Calculated properties

clean β-Ga2O3(010) slab, C atom (in C2H5Zn; bonded to 3 H and C) of reacted ZnEt2 (split into C2H5Zn (on Ga and O) and C2H5 (on Ga)), at a coverage of 0.73/nm²; r2SCAN ΔSCF on r2SCAN+rVV10 geometries (remark: its lab check passed, but had no case like this; the surface is metastable, as it has a lower form; other products may be lower); C 1s binding energy (referenced to the vacuum level of the adsorbate-free surface, calibrated to one measured line): 290.59 eV
CH3CH2CH2* → CH3CHCH2* + H* on the Si-terminated Mo5Si3(110) surface; RPBE//rev-vdW-DF2 (remark: not checked against measurements); ΔE_r (each adsorbed species calculated separately): -0.41 eV
m-hafnia, La–C complex (La_{Hf}–C_{O}), O site with Hf coordination number 4 and average bond distance 2.20 Å, supercell moment 0 μB for charge -1, 1 μB for charge -2, metastable atomic arrangement for charge -2; DD-r2SCAN (remark: a lower electronic state was found; the host also self-traps holes; such values missed their lab check); E_em for hole capture at q = -2 (vertical, if radiative): 2.18 eV
gallium phosphide (GaP), Cd–Cd complex (Cd_{Ga}–Cd_{Ga}), charge -1, spin 1/2, about C2v symmetry, nucleus: Cd with 4 P at 2.48 to 2.52 Å, part of the defect, 2.52 Å from the atom with the most spin, mean of 2 alike; PBEsol on HSE06 geometries; Voronoi spin population of the atom: 0.035 electrons
β-Si3N4(0001) (NH2: 6.0/nm², NH: 6.0/nm²), reaction N-SiHCl2* + H → N-SiCl2* + H2 (hydrogen abstraction by a radical; following N-H* + SiHCl3 → N-SiHCl2* + HCl; the grafted Si is bonded to one NH of the surface), calculated in a cell of 1.50 square nanometers; RPBE//r2SCAN+rVV10 (remark: not checked against measurements); reaction energy from separated reactants to separated products: -0.80 eV; E(adsorbed products before desorption) − E(separated reactants): -0.78 eV; energy change on desorption of the product molecule (adsorbed → gas): -0.02 eV
Si(100)-(2×1):H with one H bonded to each Si of every dimer, band of the Si-H stretch of SiH bonded to three Si (the higher in wavenumber of 2 such; 2 modes per cell) at the reacting site after the step Si-H* + Mo(NtBu)2(NMe2)2 → Si-Mo(NtBu)2(NMe2)* + HNMe2, cell covering 1.2 square nanometres; PBEsol (remark: the product may have lower forms); intensity-weighted mean harmonic frequency: 2112 1/cm
Ge(100)-(2×1):H with one H bonded to each Ge of every dimer, band of the rock of CH3 bonded to N (mixed with the N-C stretch of CH2 bonded to C and N; the higher in wavenumber of 2 such; 2 modes per cell) at the reacting site after the step Ge-H* + Hf(NEtMe)4 → Ge-Hf(NEtMe)3* + HNEtMe, cell covering 1.3 square nanometres; PBEsol (remark: not checked against measurements; the product may have lower forms); out-of-plane IR intensity per cell: 14 km/mol
ordered Hf0.5Zr0.5O2 (space group Pc, monoclinic), vacancy–vacancy complex (V_{O}–V_{O}), O sites coordinated by 2 Hf + 1 Zr (mean bond 2.11 Å) and by 2 Hf + 2 Zr (mean bond 2.19 Å), magnetic moment 0 μB for q = +2 and 1 μB for q = +1; r2SCAN; ΔQ (+2/+1): 3.84 amu^½ Å; peak atomic displacement for the +2/+1 charge-state pair: 0.40 Å
acid dissociation [Mg(C3H3O4)(H2O)4]⁺ ⇌ [Mg(C3H2O4)(H2O)4] + H⁺ in water, ligand, in any protonation state: malonate; PBE0-D3(BJ)/SMD//B3LYP-D4 with no outer waters and a literature proton hydration energy (remark: the same calculation in ωB97M-V/SMD missed its lab check; the method's mean absolute error on like measurements is 4.1 log units); pKa (25 °C): 3.1
distorted, bare (100) slab of cubic TaN, C atom (bonded to H and 2 C, and to Ta of the surface; C-C 1.38 to 1.46 Å, C-surface Ta 2.74 Å; one of 2 alike) of intact adsorbed CoCp2, at a coverage of 0.65/nm²; r2SCAN+rVV10 (remark: the thin slab distorts; the surface is metastable, as it has a lower form; partly dissociated, with a bond stretched by over 18%); bond length d(C-H): 1.08 Å; vertical distance above the highest heavy atom of the adsorbate-free surface: 1.9 Å
thermal ALD of MoSi2 on Si-terminated hexagonal MoSi2(10-11) from MoCl5, then Si3H8, doses: 10 Pa for 2 s then 100 Pa for 10 s, with 5 s purges; a mean-field microkinetic model on RPBE//rev-vdW-DF2 (worse than guessing on published processes) (remark: this model missed its lab check; some by-products' volatility is assumed; saturation is unsure, as dense layers rebuild the surface; etching; that may be false, as this functional puts deposition too far uphill); net number of Mo atoms deposited per unit area per cycle at 300 °C: -0.19 atoms/nm²; net number of Si atoms deposited per unit area per cycle at 300 °C: -0.39 atoms/nm²
MoO2Cl(a) → MoO2(a) + Cl(a) on Si-terminated Mo3Si(110) predosed to a coverage of 8.9 O atoms/nm², 1.35 nm² of surface per periodic cell; rev-vdW-DF2 (remark: this method missed its lab check on clean surfaces' barriers; the surface itself rearranges; the layer rearranges into a higher form than its reference, and a lower one may exist; the layer has a lower arrangement that the search missed); forward barrier E_a,fwd, referenced to the adsorbed reactant: 0.96 eV
bare Pt(111), ordered monolayer of the phosphonic acid C12H27O3P (R-PO(OH)2 → RPO3* + H2, R = dodecyl), 4.28 molecules per nm², 2 per cell; optB88-vdW on rev-vdW-DF2 geometries (remark: not checked against measurements; noisy by about 0.05 eV); work function of the bare surface: 6.00 eV
4H-SiC (space group P63mc), S on C's site next to interstitial F, 4H polytype, charge +1, on the C site with 4 Si at 1.88 to 1.90 Å; r2SCAN; 3-atom average of the C net atomic charge (Bader) at 3.5 Å from the defect center: -2.72 e; 2-atom average of the C net atomic charge (Bader) at 3.9 Å from the defect center: -2.72 e; net Bader charge of one carbon atom located 4.1 Å from the centre of the defect: -2.74 e
α-quartz silica, Li–B complex (Li_{i}–B_{Si}), charge -1, spin 1/2, about C1 symmetry, nucleus: Si with 4 O at 1.60 to 1.63 Å, 3.17 Å from the atom with the most spin; r2SCAN on HSE06 geometries (remark: this charge is never the stable one; the isotropic part lacks core polarization); ²⁹Si isotropic hyperfine coupling constant: -35.4 MHz; ²⁹Si anisotropic hyperfine parameter b (with A∥ = a + 2b): -2.39 MHz
amorphous gallium zinc oxide with an atomic Ga:Zn ratio of 1:2, Zn atom (bonded to 4 O at 1.91 to 2.12 Å) (the lower in coupling of 2 such), pristine, quenched model 7; LAK on r2SCAN geometries (remark: such values missed their lab check; a learned potential made the glass); ⁶⁷Zn C_Q: -24.7 MHz